First-principles data

Calculations on BeHgSe2 (space group I-42d, tetragonal) with r²SCAN+rVV10 yield a volume of 22.0 Å³ per atom. With r2SCAN, we obtain for a Sn2CuPt(11-20) slab (space group P-3m1, trigonal) a work function of 4.59 eV. With r2SCAN, we obtain for Ca3Y2Si3O12 (space group Ia-3d) a volume of 12.3 Å³ per atom. With r²SCAN, against HSE06's band edges, we obtain for Pt on Si's site in BaSiO3 (space group R-3m) a defect's donor level, below the conduction-band bottom of 5.05 eV, a defect's acceptor level, above the valence-band top of 2.78 eV and a defect's deepest level, from the nearer band edge of 2.53 eV. With r²SCAN+rVV10, we obtain for Hf4SnC3 (space group P63/mmc) a calculated band gap of 0.00 eV. Calculations on CaTeO3 (space group P21, monoclinic) with HSE06 yield a net magnetic moment of 0.00 μB per atom. With r2SCAN, we obtain for Na2AgSc3Se6 (space group P-31m) an electronic permittivity by r2SCAN of 7.57. Calculations on half-Heusler CoNbSb with r²SCAN+rVV10 yield a largest atomic moment of 0.62 μB, a magnetisation of 0.22 T, a size of the spin polarisation at Fermi level of 90 % and a lead of parallel spins over the best other order of 18 meV per magnetic atom.